Computed values

SrCa2Te2Se in C2/m / HSE06 hybrid DFT / excess enthalpy over a mechanical mixture of P-3m1 SrCa2Te3 and P-3m1 SrCa2Se3 20.05 meV per atom